DFT results

MACE-MPA-0 (machine-learned potential) run on LaScO3 [C2/m] finished: heat of formation = -3.65 eV atom⁻¹